DFT results

Ti4AlS8 (space group #216) by DFT-r2SCAN -> EFG Vzz (Al) -0.02 ×10²¹ V/m², EFG Vzz (Ti) 1.90 ×10²¹ V/m², quadrupole asymmetry parameter for titanium 0.02, size of the Ti NMR quadrupolar coupling CQ 11.3 MHz, highest-frequency Ti NQR line 2.43 MHz
In3RhMgCa (space group #51) by DFT-r2SCAN -> EFG Vzz (Ca) -2.41 ×10²¹ V/m², quadrupole asymmetry parameter for calcium 0.38, size of the Ca NMR quadrupolar coupling CQ 2.37 MHz, highest-frequency Ca NQR line 0.501 MHz, EFG Vzz (Mg) -3.43 ×10²¹ V/m², quadrupole asymmetry parameter for magnesium 0.08
Pd2HoGe2 (space group #139) by DFT-r2SCAN -> EFG Vzz (Pd) 1.89 ×10²¹ V/m², quadrupole asymmetry parameter for palladium 0.00, size of the Pd NMR quadrupolar coupling CQ 30.2 MHz, highest-frequency Pd NQR line 9.07 MHz, EFG Vzz (Ge) 4.01 ×10²¹ V/m², quadrupole asymmetry parameter for germanium 0.00
InRh3Nb2 (space group #123) by DFT-r2SCAN -> EFG Vzz (In) -3.48 ×10²¹ V/m², quadrupole asymmetry parameter for indium 0.00, size of the In NMR quadrupolar coupling CQ 65.0 MHz, highest-frequency In NQR line 10.8 MHz
Fe2Cu2Y4Sr2O13 (space group #15) by r2SCAN+U -> EFG Vzz (Sr) 3.08 ×10²¹ V/m², quadrupole asymmetry parameter for strontium 0.32, size of the Sr NMR quadrupolar coupling CQ 22.7 MHz, highest-frequency Sr NQR line 3.75 MHz, EFG Vzz (Cu) -14.5 ×10²¹ V/m², quadrupole asymmetry parameter for copper 0.47
Pd7ScBa2P3 (space group #119) by DFT-r2SCAN -> EFG Vzz (Ba) 8.35 ×10²¹ V/m², quadrupole asymmetry parameter for barium 0.00, size of the Ba NMR quadrupolar coupling CQ 47.6 MHz, highest-frequency Ba NQR line 23.8 MHz, EFG Vzz (Sc) 0.74 ×10²¹ V/m², quadrupole asymmetry parameter for scandium 0.00
ScPtSi (space group P-6m2) by DFT-r2SCAN -> EFG Vzz (Si) 4.63 ×10²¹ V/m², quadrupole asymmetry parameter for silicon 0.00
SrBiO5N (space group #8) by DFT-r2SCAN -> EFG Vzz (Sr) -2.75 ×10²¹ V/m², quadrupole asymmetry parameter for strontium 0.91, size of the Sr NMR quadrupolar coupling CQ 20.3 MHz, highest-frequency Sr NQR line 3.14 MHz, EFG Vzz (Bi) -40.8 ×10²¹ V/m², quadrupole asymmetry parameter for bismuth 0.36